Simulation summary

WNi₂Ir₂ [C2/m] by r2SCAN -> distance between nearest nickel atoms 2.56 Å, distance between nearest iridium atoms 2.59 Å, distance between the nearest tungsten and nickel atoms 2.59 Å
Sc₆CuSe₂ [P6̄2m] by r2SCAN -> distance between the nearest scandium and copper atoms 2.64 Å, distance between the nearest scandium and selenium atoms 2.84 Å
Sr₂Cu₂In [Immm] by r2SCAN -> distance between nearest copper atoms 2.56 Å, distance between the nearest copper and indium atoms 2.81 Å, distance between the nearest strontium and copper atoms 3.21 Å
Na2MgHfSe4 [P2/m] by r2SCAN -> distance between the nearest hafnium and selenium atoms 2.67 Å, distance between the nearest magnesium and selenium atoms 2.73 Å, distance between the nearest sodium and selenium atoms 2.93 Å
C₂H₄N₄O₂S₂ [P2₁/c] by r2SCAN+rVV10 -> distance between the nearest hydrogen and nitrogen atoms 1.01 Å, distance between the nearest carbon and nitrogen atoms 1.29 Å, distance between the nearest oxygen and sulfur atoms 1.44 Å, distance between the nearest carbon and sulfur atoms 1.73 Å
Ta₂MnRu [P4/mmm] by r2SCAN -> distance between the nearest tantalum and manganese atoms 2.69 Å, distance between the nearest tantalum and ruthenium atoms 2.69 Å
Y2PtSn2 [C2/m] by r2SCAN -> distance between the nearest platinum and tin atoms 2.68 Å, distance between the nearest yttrium and platinum atoms 3.05 Å
CuCoF4 [I4/mcm] by r2SCAN+U -> distance between the nearest copper and fluorine atoms 1.91 Å, distance between the nearest cobalt and fluorine atoms 2.17 Å